Simulation summary

[PET-OMat-S (machine-learned potential)] NiAs-type CuSn(10-10) (P6₃/mmc), film thickness 3.6 Å: E_surf = 0.65 J m⁻²